DFT results

| Formula | Symmetry | System | Method | Remark | Result |
|---|---|---|---|---|---|
| In₃Ga₄As₇ | P1 | point defect V(Ga)⁰ (site 4 of 4), 28-atom supercell, elemental reference states | optB86b-vdW | doubtful: it includes the strain energy of another functional's geometry | E_f 2.81 eV |
| Mg₃Sn₂ZnO₆ | Pm | point defect V(Sn)⁰ (site 1 of 2), supercell of 24 atoms | evGW@r2SCAN | - | computed HOMO-LUMO gap 2.204 eV |